formula	symmetry	system	theory	remark	result
nickeline (nickel arsenide)	-	(10-10)-oriented surface, 12.5 Å film	r²SCAN	-	mean nearest-neighbor separation 2.381 Å; slab thickness d between the centres of the outermost atoms 11.19 Å; minimum nearest-neighbour distance 2.349 Å
B2NP	R3m	(11-20)-oriented surface, 8.7 Å film	GGA-PBEsol	-	mean nearest-neighbor separation 1.632 Å; slab thickness d between the centres of the outermost atoms 8.109 Å; minimum nearest-neighbour distance 1.483 Å
MnS (manganese sulfide)	-	(001)-oriented film, about 12 Å thick, with Cd for the outermost Mn	GGA-PBEsol	-	mean nearest-neighbor separation 2.458 Å; vertical distance between the top and bottom atoms 10.53 Å; distance from a substituent to the closest unsubstituted atom of the slab 2.482 Å
Mg2CdO3 (magnesium cadmium oxide)	Immm	(0 1 0)-oriented surface, 6.7 Å film	GGA-PBEsol	-	mean nearest-neighbor separation 2.148 Å; slab thickness d between the centres of the outermost atoms 4.646 Å; minimum nearest-neighbour distance 2.104 Å
hcp copper	-	(10-10)-oriented surface, 8.7 Å film	GGA-PBEsol	-	mean nearest-neighbor separation 2.486 Å; slab thickness d between the centres of the outermost atoms 7.134 Å; minimum nearest-neighbour distance 2.462 Å
Cu4TiS4	I-42m	(001) surface, 10.7 Å film	GGA-PBE	-	mean nearest-neighbor separation 2.299 Å; slab thickness d between the centres of the outermost atoms 8.130 Å; minimum nearest-neighbour distance 2.251 Å
AgGaSeTe	Cm	(0 1 0)-oriented surface, 7.9 Å film	GGA-PBEsol	-	mean nearest-neighbor separation 2.537 Å; slab thickness d between the centres of the outermost atoms 7.940 Å; minimum nearest-neighbour distance 2.421 Å
Li2GeO3 (lithium metagermanate)	Cmc2_1	(1 0 0)-oriented surface, 14.4 Å film	GGA-PBEsol	-	mean nearest-neighbor separation 1.800 Å; slab thickness d between the centres of the outermost atoms 12.71 Å; minimum nearest-neighbour distance 1.716 Å
CuSnAs2 (copper tin arsenide)	I-42d	(1 1 0)-oriented surface, 8.2 Å film	GGA-PBE	-	mean nearest-neighbor separation 2.431 Å; slab thickness d between the centres of the outermost atoms 6.934 Å; minimum nearest-neighbour distance 2.348 Å
Co-Pt-Cu compound CoPtCu	P3m1	(11-20)-oriented surface, 4.0 Å film	GGA-PBEsol	-	mean nearest-neighbor separation 2.416 Å; slab thickness d between the centres of the outermost atoms 2.706 Å; minimum nearest-neighbour distance 2.162 Å
Zr2NbN3 (zirconium niobium nitride)	P-3m1	(10-10)-oriented surface, 11.0 Å film	GGA-PBEsol	-	mean nearest-neighbor separation 2.138 Å; slab thickness d between the centres of the outermost atoms 9.772 Å; minimum nearest-neighbour distance 1.957 Å
ordered FeS0.5Se0.5	P4mm	2D sheet, 2 layers	rev-vdW-DF2	doubtful	mean nearest-neighbor separation 2.194 Å; vertical distance between the top and bottom atoms 7.856 Å; mean interlayer distance 5.242 Å
YNaOS	P3m1	(11-20)-oriented surface, 6.4 Å film	GGA-PBEsol	-	mean nearest-neighbor separation 2.183 Å; slab thickness d between the centres of the outermost atoms 4.468 Å; minimum nearest-neighbour distance 1.892 Å
In3GaTe2Se2	Cm	2D sheet, 1 layer	PBE+D3(BJ)	-	mean nearest-neighbor separation 2.654 Å; vertical distance between the top and bottom atoms 5.627 Å; lattice parameter a 4.090 Å; b lattice parameter 7.081 Å
SnO2 (tin dioxide)	-	(001)-oriented film, about 8 Å thick, with V for the outermost Sn	GGA-PBE	-	mean nearest-neighbor separation 1.919 Å; vertical distance between the top and bottom atoms 6.261 Å; distance from a substituent to the closest unsubstituted atom of the slab 1.810 Å
W-Re compound W4Re	R-3m	(0001)-oriented surface, 4.5 Å film	GGA-PBEsol	-	mean nearest-neighbor separation 2.481 Å; slab thickness d between the centres of the outermost atoms 3.180 Å; minimum nearest-neighbour distance 2.427 Å
TaMoN2 (tantalum molybdenum nitride)	P6_3/mmc	(11-20)-oriented surface, 5.8 Å film	GGA-PBE	-	mean nearest-neighbor separation 2.066 Å; slab thickness d between the centres of the outermost atoms 4.275 Å; minimum nearest-neighbour distance 2.056 Å
Ni-Cu-Al compound NiCuAl2	P4/mmm	(1 1 0)-oriented surface, 4.1 Å film	GGA-PBE	-	mean nearest-neighbor separation 2.488 Å; slab thickness d between the centres of the outermost atoms 2.181 Å; minimum nearest-neighbour distance 2.459 Å
Nb (niobium)	-	(111)-oriented film, about 10 Å thick, with Au for the outermost Nb	GGA-PBE	-	mean nearest-neighbor separation 2.732 Å; vertical distance between the top and bottom atoms 9.144 Å; distance from a substituent to the closest unsubstituted atom of the slab 2.693 Å
AlBAs2	R3m	(11-20)-oriented surface, 5.6 Å film	GGA-PBE	-	mean nearest-neighbor separation 2.163 Å; slab thickness d between the centres of the outermost atoms 4.506 Å; minimum nearest-neighbour distance 2.059 Å
Sc2Sb2SeTe5	Cm	(0 1 0)-oriented surface, 4.0 Å film	GGA-PBEsol	-	mean nearest-neighbor separation 2.713 Å; slab thickness d between the centres of the outermost atoms 3.828 Å; minimum nearest-neighbour distance 2.567 Å
vulcanite (copper monotelluride)	-	2D sheet, 2 layers	PBE+D3(BJ)	-	mean nearest-neighbor separation 2.593 Å; vertical distance between the top and bottom atoms 10.80 Å; mean interlayer distance 6.860 Å
Fe-Ni compound Fe2Ni	P-3m1	(0001)-oriented surface, 7.4 Å film	GGA-PBE	-	mean nearest-neighbor separation 2.375 Å; slab thickness d between the centres of the outermost atoms 6.284 Å; minimum nearest-neighbour distance 2.311 Å
δ-AuSn	-	(10-10)-oriented surface, 3.8 Å film	GGA-PBEsol	-	mean nearest-neighbor separation 2.747 Å; slab thickness d between the centres of the outermost atoms 1.928 Å; minimum nearest-neighbour distance 2.747 Å
AlB2N3	I-4m2	(1 0 0)-oriented surface, 4.1 Å film	GGA-PBEsol	-	mean nearest-neighbor separation 1.580 Å; slab thickness d between the centres of the outermost atoms 2.832 Å; minimum nearest-neighbour distance 1.511 Å
TiReSi	P-62m	(10-10) surface, 7.8 Å film	GGA-PBEsol	-	mean nearest-neighbor separation 2.477 Å; slab thickness d between the centres of the outermost atoms 6.124 Å; minimum nearest-neighbour distance 2.434 Å
L21 MnNi2Si	-	(1 1 0)-oriented surface, 4.0 Å film	GGA-PBE	-	mean nearest-neighbor separation 2.396 Å; slab thickness d between the centres of the outermost atoms 2.576 Å; minimum nearest-neighbour distance 2.363 Å
Ag	Fm-3m	(001) surface, 10.1 Å film	GGA-PBEsol	-	mean nearest-neighbor separation 2.840 Å; slab thickness d between the centres of the outermost atoms 8.036 Å; minimum nearest-neighbour distance 2.833 Å
In-Sn compound InSn	C2/m	(0 1 0)-oriented surface, 5.7 Å film	GGA-PBE	-	mean nearest-neighbor separation 3.029 Å; slab thickness d between the centres of the outermost atoms 2.912 Å; minimum nearest-neighbour distance 2.981 Å
Lu2Si2O7	C2/m	(110) surface, 15.9 Å film	GGA-PBEsol	-	mean nearest-neighbor separation 1.739 Å; slab thickness d between the centres of the outermost atoms 14.87 Å; minimum nearest-neighbour distance 1.627 Å
Al (aluminum)	Fm-3m	(0 0 1)-oriented surface, 8.0 Å film	LDA	-	mean nearest-neighbor separation 2.817 Å; slab thickness d between the centres of the outermost atoms 6.147 Å; minimum nearest-neighbour distance 2.817 Å
WMo5	P2/m	(100) surface, 8.2 Å film	GGA-PBEsol	-	mean nearest-neighbor separation 2.564 Å; slab thickness d between the centres of the outermost atoms 6.729 Å; minimum nearest-neighbour distance 2.451 Å